Hf0.5Zr0.5O2 (polar orthorhombic, No. 29) doped with La and Nb on 12.5% and 12.5% of the cation sites respectively (σ = 0, single SQS configuration, Hf12Zr12La4Nb4O64) was studied in r2SCAN+rVV10 (remark: not checked against measurements), where its lattice constant a equals 5.306 Å, its lattice constant b equals 5.111 Å and its lattice constant c equals 5.133 Å.